{"compound": "Ag2Cu7", "space_group": "P-31m", "method": "r2SCAN+D3(BJ)-ATM", "remark": "doubtful: it includes the strain energy of another functional's geometry", "E_f [eV per atom]": 0.12}